AgPF6 [R-3m] was studied in r²SCAN with spin–orbit coupling, where its valence-band spin splitting Δv equals 0.00 meV, its k-linear spin-splitting coefficient of the valence band equals 0.00 eV Å, its energy separation of the spin-split conduction bands equals 0.00 meV and its conduction-band spin-splitting coefficient α equals 0.00 eV Å.